DFT results

Q: What does TASK on r²SCAN geometries give for the intrinsic stacking fault on (111) in ZnSe [F-43m] (under 3% tensile strain along the plane's normal, counting the work against that constant stress, repeated every 47 Å) (remark: not checked against measurements; a shift away from the gap comes only from the repetition)?
A: The calculated band gap reduction is -0.004 eV, the valence band maximum relative to that of the perfect crystal is 0.004 eV and the CBM shift relative to the perfect crystal is 0.008 eV.

Task: estimate the r2SCAN result for the coherent twin boundary on (111) in zinc telluride [#216] (twinned by rotation, not reflection, normal strain −3%, stress held constant and its work counted, boundary recurring every 34 Å) (remark: not checked against measurements; a shift away from the gap comes only from the repetition).
Answer: calculated band gap reduction -0.015 eV, valence band maximum relative to that of the perfect crystal -0.008 eV and CBM shift relative to the perfect crystal 0.007 eV

Q: What does TASK on r²SCAN geometries give for the shifted antiphase boundary on (110) in aluminum phosphide [#216] (sheared in-plane away from the ideal structure, repeat length 30 Å) (remark: not checked against measurements; a shift away from the gap comes only from the repetition)?
A: The calculated band gap reduction is 0.180 eV, the valence band maximum relative to that of the perfect crystal is 0.216 eV and the CBM shift relative to the perfect crystal is 0.036 eV.

Q: What does HSE06 on r²SCAN geometries give for the inversion domain boundary of the type IDB* on (10-10) in zinc oxide [#186] (spacing between periodic images d = 31 Å) (remark: not checked against measurements; a shift away from the gap comes only from the repetition)?
A: The calculated band gap reduction is 0.006 eV, the valence band maximum relative to that of the perfect crystal is 0.018 eV and the CBM shift relative to the perfect crystal is 0.013 eV.

Q: What does HSE06 on r²SCAN geometries give for the extrinsic stacking fault on (111) in AlSb [F-43m] (repeated every 46 Å)?
A: The calculated band gap reduction is 0.026 eV, the valence band maximum relative to that of the perfect crystal is 0.021 eV, the CBM shift relative to the perfect crystal is -0.004 eV and the calculated band gap of the unfaulted crystal is 1.767 eV.

Q: What does HSE06 on r²SCAN geometries give for the twin lamella three spacings thick on (111) in indium antimonide [#216] (interface pair recurring every 57 Å) (remark: not checked against measurements; the cell has little or no gap; a shift away from the gap comes only from the repetition)?
A: The calculated band gap reduction is -0.009 eV, the valence band maximum relative to that of the perfect crystal is 0.001 eV and the CBM shift relative to the perfect crystal is 0.010 eV.

Task: estimate the TASK on r²SCAN geometries result for the extrinsic stacking fault on (0001) in cadmium sulphide [#186] (spacing between periodic images d = 51 Å) (remark: not checked against measurements).
Answer: calculated band gap reduction 0.054 eV, valence band maximum relative to that of the perfect crystal 0.018 eV and CBM shift relative to the perfect crystal -0.036 eV

Q: What does TASK on r²SCAN geometries give for the extrinsic stacking fault on (111) in InAs [F-43m] (repeated every 56 Å) (remark: not checked against measurements; a shift away from the gap comes only from the repetition)?
A: The calculated band gap reduction is -0.005 eV, the valence band maximum relative to that of the perfect crystal is 0.007 eV and the CBM shift relative to the perfect crystal is 0.012 eV.

Task: estimate the r2SCAN result for the extrinsic stacking fault on (0001) in silicon carbide [#186] (spacing between periodic images d = 53 Å) (remark: not checked against measurements).
Answer: calculated band gap reduction 0.596 eV, valence band maximum relative to that of the perfect crystal 0.074 eV and CBM shift relative to the perfect crystal -0.522 eV

Task: estimate the HSE06 on r²SCAN geometries result for the coherent twin boundary on (111) in boron nitride [#216] (rotational twin, ε_xx = ε_yy = +2% (x, y in the twin plane), one twin every 36 Å) (remark: not checked against measurements; a shift away from the gap comes only from the repetition).
Answer: calculated band gap reduction -0.062 eV, valence band maximum relative to that of the perfect crystal -0.005 eV and CBM shift relative to the perfect crystal 0.056 eV

Task: estimate the HSE06 on r²SCAN geometries result for the inclusion of four cubically stacked layers on (0001) in germanium [#194] (interface pair recurring every 59 Å) (remark: not checked against measurements; a shift away from the gap comes only from the repetition).
Answer: calculated band gap reduction -0.031 eV, valence band maximum relative to that of the perfect crystal -0.022 eV and CBM shift relative to the perfect crystal 0.009 eV

Q: What does r2SCAN give for the inversion domain boundary of the type IDB* on (10-10) in gallium nitride [#186] (spacing between periodic images d = 30 Å) (remark: not checked against measurements; a shift away from the gap comes only from the repetition)?
A: The calculated band gap reduction is 0.001 eV, the valence band maximum relative to that of the perfect crystal is 0.014 eV and the CBM shift relative to the perfect crystal is 0.013 eV.